When a vanadium-for-Hf substitution in zircon-type hafnium(IV) silicate (charge -1, spin 1, about Cs symmetry, nucleus: V with 7 O at 2.01 to 2.28 Å, part of the defect and with the most spin) is calculated with PBEsol on HSE06 geometries (remark: transition-metal guests' couplings missed their lab check; the orbital term is left out, and may be large), the isotropic ⁵¹V hyperfine coupling constant is -136 MHz and the axial anisotropy (A_∥ − A_iso)/2 of the ⁵¹V hyperfine tensor is 37.6 MHz.